amorphous InGaZnO4, Ga atom (bonded to 6 O; 3.54 Å from the defect) at an O vacancy holding one H (charge -1; as H on metal; the missing O was bonded to 1 In, 1 Ga and 1 Zn; nearest metals In at 1.5 Å, Ga at 1.6 Å, Ga at 2.6 Å, Ga at 3.5 Å and Ga at 3.6 Å)
functional: r2SCAN
remark: such values missed their lab check; a learned potential made the glass; the structure isn't a minimum in HSE06; metals trap two of the electrons, and in HSE06 such forms are almost never as stable as charge +1
⁷¹Ga quadrupole coupling C_Q (eQV_zz/h): 6.8 MHz
quadrupolar asymmetry parameter ηQ: 0.55